DFT results

Calculations on the (201) surface of SbAsTe3 [C2/m] (ending in Te over Te and As) with r2SCAN+rVV10 yield a calculated Eg(surface) of 0.26 eV. With r2SCAN+U, we obtain for the (10-2) surface plane of NaFeMo2O8 [C2/c] (O termination above O) a calculated Eg(surface) of 2.50 eV. With DFT (r2SCAN), we obtain for the (011) surface of ZnSeO4·H2O [C2/c] (ending in O (out of 3 O) over 2 O (out of 3 O) and SeH) a calculated Eg(surface) of 3.42 eV. With DFT (r2SCAN), we obtain for the (010) surface plane of LiBa3Ru2O9 [Cmcm] (Ba termination above a half-occupied layer of Li2O2 and 4 O) a calculated Eg(surface) of 0.00 eV. With r2SCAN+rVV10, we obtain for the (110) surface plane of chalcopyrite ZnGeSb2 (ZnGeSb2 termination above ZnGeSb2) a calculated Eg(surface) of 0.00 eV. With DFT (r2SCAN), we obtain for the (100) surface of Sr2RuO5 [Pnma] (ending in 2 O over Sr (out of SrRu), O, Ru (out of SrRu) and SrO) a calculated Eg(surface) of 0.00 eV. Calculations on the (210) surface of Cd4BeSe5 [I-4] (ending in Se over Cd4BeSe3) with r2SCAN+rVV10 yield a calculated Eg(surface) of 1.48 eV. With DFT (r2SCAN), we obtain for the (110) surface plane of ZnPt3O6 [Cmmm] (a half-occupied layer of ZnPt termination above 2 O) a calculated Eg(surface) of 0.00 eV. Calculations on the (010) surface of FeSbO4 [Cmmm] (ending in O over FeSbO2) with r2SCAN+U yield a calculated Eg(surface) of 2.18 eV. Calculations on the (101) surface plane of YCuOTe [P4/nmm] (Y termination above CuO) with DFT (r2SCAN) yield a calculated Eg(surface) of 0.91 eV. Calculations on the (001) surface plane of Ag2B2Se3S [C2] (a half-occupied layer of S termination above B) with DFT (r2SCAN) yield a calculated Eg(surface) of 1.49 eV. With r2SCAN+rVV10, we obtain for the (10-17) surface of LaAgTeS [R-3m] (ending in Ag over La) a calculated Eg(surface) of 1.79 eV.